Within r2SCAN+rVV10 on rev-vdW-DF2 geometries, an ordered monolayer of the carboxylic acid C7H5F9O2 (R-COOH → RCOO* + ½ H2, R = 1H,1H,2H,2H-perfluorohexyl) on unfunctionalized NiAl(110) (2-molecule cell, 2.47 molecules/nm²) (remark: this kind of calculation missed its lab check; such changes were mostly too negative) is found to have a change in work function after coating (Δφ) of -1.05 eV.
Within optB86b-vdW, a bilayer of GaSe-type Ga2SSe (Se-Ga-Ga-S from the bottom) on GaS in AbbA BaaB stacking (stacking written from the bottom layer up, anion sites capitalized, lattice mismatch fully accommodated by strain) (remark: not checked against measurements; sensitive to the choice of valence shells) is found to have a perpendicular distance between facing atomic planes of neighbouring layers of 3.225 angstrom.
Within r2SCAN+rVV10, the band of the Al-O stretch of OH bonded to Al (mixed with the bend of OH bonded to Al; motion of the slab's own bonds; 4 modes per cell) at the reacting site before the step O-H* + HfCl4 → O-HfCl3* + HCl on AlN(10-10) fully covered with Al–OH and N–H groups (one adsorbate per top-layer Al or N) (cell area 0.9 nm²) (remark: not checked against measurements) is found to have an infrared intensity I_⊥ (per cell, field perpendicular to the surface plane) of 250 km/mol.
The reaction O-H* + O-GaMe2* → (O)2GaMe* + CH4 (later ligand exchange; following O-H* + GaMe3 → O-GaMe2* + CH4; the grafted Ga is bonded to two O of the surface) on hydroxylated monoclinic HfO2(001), with 7.6 bridging OH per nm² (1.06 nm² cell) was studied in RPBE//r2SCAN+rVV10 (remark: r2SCAN+rVV10 missed its lab check on barriers; may be largely strain), where its activation energy E_a equals 1.46 eV and its reverse activation energy relative to the adsorbed products equals 1.53 eV.
Within r2SCAN, the N-O pair (N_C–O_C) in 4H-silicon carbide (hh configuration (hexagonal C site + hexagonal C site), total magnetic moment 0 μB for q = +3 and 1 μB for q = +2) (remark: the pair isn't bound at some charges) is found to have a configuration coordinate displacement ΔQ for the +3/+2 transition of 2.93 amu^½ Å and a peak atomic displacement for the +3/+2 charge-state pair of 0.58 angstrom.
the reaction of Si(CH3)3–NHSiH3 (model compound for SiCN) with H3PO4 and the H3O⁺ ion that cleaves the Si–N linkage in water (explicit solvation by 3 extra waters, 1 molar etchant in preassociated form, direct channel, not via an adduct) was studied in PBE0-D3(BJ)/SMD//B3LYP-D4 (remark: this method missed its lab check; the change with temperature is unreliable; ωB97M-V's Si-N barriers are far below those from measured etch rates), where its log10 of the per-bond transition state theory rate in s⁻¹ at 80 °C with 1 M preformed etchant complex equals 7.3 and its log10 of the per-bond transition state theory rate in s⁻¹ at 160 °C with 1 M preformed etchant complex equals 6.8.
Within HSE06, Tc on Ge's site in rutile GeO2 (space group P42/mnm) (net spin 1 μB at charge +2 and 2 μB at charge +1) (remark: such barriers missed their lab check, and real ones can be far lower) is found to have a Marcus activation energy for electron capture by the defect in charge state +2 of 1.86 eV, a classical hole capture barrier at charge +1 from the configuration coordinate diagram of 0.01 eV and a Marcus barrier height for hole trapping at the defect with charge +1 of 0.01 eV.
The La-Mg pair (La_Al–Mg_Al) in α-aluminum oxide (charge -1, atom: Mg with 6 O at 1.91 to 2.14 Å, part of the defect) was studied in r2SCAN ΔSCF (remark: such values missed their lab check, which had only other elements; the frozen core may make Mg's shifts 10 to 20% too large), where its Mg 2p core-level binding energy shift relative to substitutional Mg on the Al site in charge state -1 equals 0.12 eV, its initial-state Mg 2p binding-energy shift with respect to the Mg_Al defect with charge -1 equals 0.15 eV and its Mg 2p XPS shift due to final-state effects (referenced to magnesium substituting for aluminum in the -1 charge state) equals -0.03 eV.
monolayer GaSe-type AlS on a polar monolayer of CuInP2S6 (√3×√3 on 1×1 cells, rotated by 30°, the polar layer strained to fit, the polar layer's dipole towards GaSe-type AlS, which lies on its side with the Cu) was studied in optB86b-vdW (remark: not checked against measurements; this method probably binds layers somewhat too strongly), where its interlayer binding energy equals 20.93 meV/Å^2.
Within RPBE//rev-vdW-DF2, the N2H4* → 2 NH2* step on Ir(111) bearing an adlayer of 7.8 CO/nm² (surface cell area 1.03 nm²) (remark: not checked against measurements; the layer rearranges into a higher form than its reference, and a lower one may exist) is found to have a ΔE of reaction with adsorbates at infinite separation of -0.71 eV.
Within HISS, C on Si's site near the interface of SiO2 on the polar faces of 4H-SiC (model 3) (0.8 Å into the 4H-SiC from interface 1, the Si face, (0001), of 4H-SiC against SiO2, at a site bonded to 3 C + 1 O) (remark: one site in one model; the same calculation in HSE06 missed its lab check) is found to have a defect level (0/-1) above E_V of 4H-SiC of 2.85 eV and a defect level (-1/-2) above E_V of 4H-SiC of 3.55 eV.
Within r2SCAN+rVV10, a surface Ta atom (bonded to 10 Ta, and to F of the adsorbate; 0.1 Å above the adsorbate-free surface's top heavy atom; one of 5 alike) beside reacted SF6 (split into FS (on Ta) and 5 × F (on Ta)) on uncovered (110) face of tantalum (coverage 0.81 × 10¹⁴ cm⁻²) (remark: other products may be lower) is found to have a minimum bond distance r_min(Ta–Ta) of 2.77 angstrom, a longest Ta–Ta bond of 3.36 angstrom and a d(Ta–F_ads) of 2.26 angstrom.
Within LDA, polar orthorhombic (Pca21) Hf0.5Zr0.5O2 with Zn on 3.12% of the cation sites and compensating vacancies on 1.56% of the O sites ((001) film at -2% biaxial strain, one quasi-random Zr16Hf15ZnO63 cell, uniform polarization reversal with the polar and spacer layers swapping roles) (remark: the same calculation in r2SCAN+rVV10 missed its lab check; real films switch at far lower fields) is found to have an ideal coercive field from the steepest point of the switching energy profile, forward of 11.2 MV/cm and an intrinsic E_c from the steepest slope of the path (backward) of 9.7 MV/cm.
Within r2SCAN-D4/SMD//B3LYP-D4, the reaction of Sn(OH)2F–OSn(OH)3 (model compound for SnO2) with HF and the H3O⁺ ion that cleaves the Sn–O linkage in water (3 additional explicit water molecules, 1 M preassociated etchant, incoming ligand binds to the metal first) (remark: this method missed its lab check; includes the metal's uptake of water; the metal may hold too few waters; forms with a further bridge, which can be much lower, were left out) is found to have a Gibbs energy change ΔG for forming the prereaction complex from the separated reactants at 25 °C of -139.0 kJ mol⁻¹.
OH at the mono-F-terminated Si(111) surface, one F per topmost Si (associative (non-dissociative) adsorption at 0.87 nm⁻²) was studied in HSE06-D3//r2SCAN+rVV10 (remark: not checked against measurements; an idealized termination; a bond of the surface opens), where its adsorption energy, negative when adsorption is favourable equals -2.39 eV.
Within CCSD(T)//ωB97X-D3(BJ), gaseous Y(NHMe)3 (name: tris(methylamido)yttrium) (remark: not checked against measurements) is found to have an ionisation energy (vertical) of 7.92 eV, an IE_ad of 7.40 eV, an adiabatic electron affinity E_ea of 0.35 eV and an E(neutral) − E(anion) at the anion's equilibrium geometry of 0.64 eV.
Within PBEsol on HSE06 geometries, the Hf-O pair (Hf_Y–O_i) in cubic yttria (charge 0, spin 1/2, on the Y site with 6 O at a mean 2.28 Å, about C1 symmetry, nucleus: Y with 7 O at 2.24 to 2.49 Å, 2.29 Å from the atom with the most spin) (remark: this charge is never the stable one; the isotropic part lacks core polarization) is found to have an isotropic HFCC of ⁸⁹Y of 4.11 MHz and an Y-89 axial HFCC b (A∥ = a_iso + 2b) of -0.74 MHz.
Within rev-vdW-DF2, the TS for inward diffusion of F at Si-terminated PtSi(011) (axes b < a < c, the most weakly bound atom of an adsorbed layer of 5.1 F atoms/nm² (4 per cell), with the others left on the surface, between its most stable site on the surface and that up to 2.37 Å deep) (remark: the saddle leads to a state with a displaced host atom) is found to have a height h of F above the top atoms of the bare surface of -1.05 angstrom, a F–Si nearest-neighbour distance of 1.63 angstrom, a distance from F to its nearest F neighbor in the adlayer of 4.62 angstrom and a q_Bader(F) of -0.90 e.
An Al atom (bonded to 3 C, and to N of the surface) of intact adsorbed AlEt3 on structurally distorted (100)-oriented cubic TaN with a bare surface (coverage 0.65 × 10¹⁴ cm⁻²) was studied in RPBE ΔSCF on r2SCAN+rVV10 geometries (remark: not checked against measurements; the thin slab distorts; the surface is metastable, as it has a lower form; the slab is probably too thin, so it may be 0.4 eV off), where its core-level Al 2p3/2 binding-energy shift (relative to Al bonded to 3 C in gaseous AlEt3, after adding the adsorbate-free surface's work function) equals -2.20 eV.
Within LAK on r2SCAN geometries, a Zn atom (bonded to 3 O; 3.27 Å from the defect) at interstitial H (charge +1; as a hydroxyl; nearest metals Ga at 2.4 Å, Zn at 2.6 Å, Zn at 2.7 Å, In at 2.7 Å and Ga at 3.0 Å) in amorphous In-Ga-Zn oxide (In:Ga:Zn = 2:1:3) (remark: such values missed their lab check; a learned potential made the glass; the sign means little, as η is near 1) is found to have a C_Q (e²qQ/h) of ⁶⁷Zn of 47.5 MHz.
Within r2SCAN on PBEsol geometries, a-Ti36Al54N10 (liquid-quenched) (remark: a learned potential made the glass) is found to have a density of states at the Fermi energy N(E_F) of 0.56 states/(eV atom).
The band of the antisymmetric Si-C stretch of CH3 bonded to Si (mixed with the rock of CH3 bonded to Si; skeletal bend at Si bonded to two C and two O; one mode per cell) at the reacting site after the step O-H* + SiMe3(OMe) → O-SiMe2(OMe)* + CH4 on hydroxylated α-cristobalite SiO2(101) (single silanols, 4.9 OH/nm²) (cell area 1.6 nm²) was studied in r2SCAN+rVV10 (remark: not checked against measurements; the product may have lower forms), where its infrared intensity I_⊥ (per cell, field perpendicular to the surface plane) equals 6.9 km/mol.
solid C4N4S4Si (SMILES S=C=N[Si](N=C=S)(N=C=S)N=C=S) (molecular crystal, space group I41/a, Z = 8 in the primitive cell) was studied in r2SCAN+rVV10//rev-vdW-DF2 (remark: the same calculation in rev-vdW-DF2 missed its lab check on differences between like compounds; melting and decomposition are ignored; a very soft mode may overstate the entropy and pressure), where its log10 VP (Pa, 25 °C) equals -0.5, its log10 VP (Pa, 75 °C) equals 2.2, its log10 VP (Pa, 125 °C) equals 4.3 and its subl. temp. (VP = 1 mmHg) equals 346 K.
Within r2SCAN, a substrate-free layer, 3.1 nm thick, parallel to the (111) plane of copper (Cu) (space group Fm-3m, #225) (thickness: 15 atomic layers, top-side adsorbate: ordered O at 9 atoms/nm², temperature: 300 K, transport direction: [10-1], partitioning: atomic-sphere projection) (remark: magnetic here, unlike the bulk, perhaps spuriously; functionals differ widely on its moments) is found to have a fraction of the ballistic conductance carried by the adsorbed O atoms of 2.3 %, a fraction of the ballistic conductance carried by layer 1 from the top of 5.5 %, a fraction of the ballistic conductance carried by layer 2 from the top of 5.8 %, a fraction of the ballistic conductance carried by layer 3 from the top of 6.5 %, a fraction of the ballistic conductance carried by layer 4 from the top of 6.7 % and a fraction of the ballistic conductance carried by layer 5 from the top of 6.6 %.
Within LAK on r2SCAN geometries, an O atom (bonded to 3 Ga; 3.14 Å from the defect) at interstitial H (charge +1; as a hydroxyl; nearest metals Ga at 2.3 Å, Ga at 2.4 Å, Ga at 2.7 Å, Ga at 2.7 Å and Ga at 3.0 Å) in amorphous Ga2O3 (remark: such values missed their lab check; a learned potential made the glass) is found to have a C_Q (e²qQ/h) of ¹⁷O of 4.58 MHz.
Within HSE06, the Fe-Li pair (Fe_Ga–Li_Ga) in α-gallium nitride (charge 0, spin 5/2, about C1 symmetry, nucleus: Fe with 4 N at 1.85 to 1.95 Å, part of the defect and with the most spin) (remark: transition-metal guests' couplings missed their lab check; the ground state is unsure; may be spin-contaminated; the orbital term is left out, and may be large) is found to have a ⁵⁷Fe Fermi contact coupling of -12.7 MHz and an anisotropic ⁵⁷Fe hyperfine coupling constant b (A∥ = a + 2b) of -1.12 MHz.
quicklime (CaO) (space group Fm-3m, #225) (shear plane (110), shear direction [1-10], remaining stresses zero) was studied in r2SCAN (remark: past the first instability in r2SCAN), where its relative volume change at 14% shear strain equals 3.1 %, its relative volume change at 17.5% shear strain equals 4.7 %, its relative volume change at 21% shear strain equals 6.5 %, its relative volume change at 24.5% shear strain equals 8.5 %, its relative volume change at 28% shear strain equals 10.7 % and its relative volume change at 31.5% shear strain equals 13.0 %.
Within r2SCAN+rVV10, one CO2 molecule in amorphous TiSi2O6 (at one cell's lowest site, centred 2.62 Å from the nearest atom of the undisturbed glass, closest contact O to Ti 2.28 Å, at rest) (remark: a learned potential made the glass; bonds of the glass change; for the intact gas, which may also react with the glass; counted from a lower form of the glass) is found to have a harmonic vibrational frequency of the guest's highest mode with the glass atoms frozen of 2430 cm⁻¹, a 2nd highest harmonic frequency from the guest-only partial Hessian of 1370 cm⁻¹, an ω_harm of the guest (3rd highest mode, fixed host) of 630 cm⁻¹, a guest harm. vib. freq. (4th highest, glass fixed) of 580 cm⁻¹, a guest harm. vib. freq. (5th highest, glass fixed) of 240 cm⁻¹ and a guest harm. vib. freq. (6th highest, glass fixed) of 180 cm⁻¹.
Within harmonic transition-state theory on r2SCAN+rVV10//rev-vdW-DF2, the reaction AlH(N(CH3)3)* → Al(N(CH3)3)* + H* on Al-terminated D023-ZrAl3(110) (remark: the same calculation in rev-vdW-DF2 missed its lab check on barriers) is found to have a log10 of the forward rate constant in s⁻¹ at 200 °C of 8.6, a log10 of the forward rate constant in s⁻¹ at 300 °C of 9.4, a log10 of the forward rate constant in s⁻¹ at 400 °C of 9.9 and a log10 of the reverse rate coefficient in s⁻¹ per surface site at 300 °C, for unit coverages of the reacting species of 8.7.
an O vacancy in the interfacial region between an amorphous Al2O3 film and the SnO(001) substrate (7.6-Å depth into SnO relative to interface 2, bonded to 4 Sn atoms) was studied in HSE06+D3(BJ) (remark: one site in one model), where its spin-only total magnetic moment of the supercell, charge state +2 equals 0.00 μ_B and its shortest Sn-Sn distance across the vacancy in charge state +2 equals 3.81 angstrom.
the bond-breaking step Al(C2H5)Cl2* → AlCl2* + C2H5* on η2-CuAl(001) (b < c < a) terminated in Al/Cu was studied in RPBE//rev-vdW-DF2, where its forward activation barrier from the adsorbed reactant equals 0.73 eV and its TS energy vs. gas-phase reactant equals -0.50 eV.
A substitutional Ag impurity at the Si site in beta-silicon nitride (charge -1, spin 1, about Cs symmetry, nucleus: N with 2 Si at 1.64 to 1.66 Å and 1 Ag at 2.02 Å, 2.02 Å from the atom with the most spin, mean of 2 alike) was studied in HSE06, where its nitrogen-14 hyperfine interaction tensor eigenvalue closest to zero equals 1.62 MHz, its intermediate-magnitude principal value of the ¹⁴N hyperfine tensor equals 5.50 MHz, its largest-magnitude principal component of the nitrogen-14 hyperfine interaction equals 11.8 MHz and its part of the ¹⁴N hyperfine constant a_iso due to core-electron spin polarization equals -4.36 MHz.